* VCu3 (space group No. 221): r²SCAN DOS near EF (about ±0.2 eV) 0.471 states/eV per atom, average band velocity magnitude at EF 4.363 10⁵ m/s, spin polarization near the Fermi level -6.63 %, maximum spin magnetic moment on a single atom 2.322 μ_B
* L11 PtCu (space group R-3m), +1.6% biaxial strain in the (10-10) plane: r²SCAN+rVV10 DOS near EF (about ±0.2 eV) 0.394 states/eV per atom, average band velocity magnitude at EF 8.000 10⁵ m/s
* MoIr3 (space group No. 194): OFR2 (remark: doubtful) DOS near EF (about ±0.2 eV) 0.663 states/eV per atom
* In3AlP4 (space group No. 166), uniaxial strain ε = -1.5% along [0001]: PBEsol DOS near EF (about ±0.2 eV) 0.463 states/eV per atom, energy relative to the unstrained structure 1.228 meV/atom, uniaxial stress (tension positive) -1.241 GPa
* DyAgCu3Au (space group R3m): r²SCAN (remark: doubtful) DOS near EF (about ±0.2 eV) 0.779 states/eV per atom
* WNi8 (space group No. 139), uniaxial strain ε = +2.4% along [100]: HSE06 DOS near EF (about ±0.2 eV) 0.607 states/eV per atom, energy relative to the unstrained structure 4.545 meV/atom, uniaxial stress (tension positive) 4.952 GPa
* YLuAu6 (space group No. 25), uniaxial strain ε = +0.75% along [001]: r²SCAN-L DOS near EF (about ±0.2 eV) 0.327 states/eV per atom
* Pd7Sn3 (space group No. 12), (001)-plane biaxial strain: +1%: HSE03 DOS near EF (about ±0.2 eV) 0.352 states/eV per atom, energy relative to the unstrained structure 2.153 meV/atom, mean in-plane stress σ∥ (positive = tensile) 2.007 GPa